1. ordered ZnIn$_{0.5}$Ga$_{0.5}$AlSnN$_{4}$ (space group Pc, #7): r2SCAN optical dielectric constant calculated with r2SCAN 5.85